{"formula": "ordered GaAs0.75P0.25", "sg": "Cm", "xc": "HSE", "remark": "doubtful: it includes the strain energy of another functional's geometry", "energy of mixing from GaAs and GaP in the P63mc structure [meV/atom]": 6.657}